Calculated properties

Q: What does r2SCAN ΔSCF on r2SCAN+rVV10 geometries give for a surface Al atom (bonded to 3 O, and to F of the adsorbate; 0.6 Å below the adsorbate-free surface's top heavy atom) beside reacted HF (split into F (on Al) and H (on O)) on clean amorphous Al₂O₃ surface (surface coverage 0.90 nm⁻²) (remark: its lab check passed, but had no case like this; one small patch, and a learned potential made the glass; its calibration, in a metal, may not carry over; other products may be lower)?
A: The core-level Al 2p3/2 binding energy (from the vacuum level of the adsorbate-free surface, calibrated to one measured line) is 80.46 eV.